compound & system & theory & remark & QCC C_Q for Zn-67 [MHz] & quadrupolar asymmetry \\
\hline
amorphous InGaZnO4 (cooled at 3 K/ps) & Zn atom (bonded to 4 O; 3.51 Å from the defect) at an O vacancy (charge +2; the missing O was bonded to 1 In and 2 Ga; nearest metals Ga at 2.4 Å, Zn at 2.7 Å, Ga at 2.7 Å, In at 2.8 Å and Zn at 2.8 Å) & DFT-r2SCAN & such values missed their lab check; a learned potential made the glass & -25.2 & 0.26 \\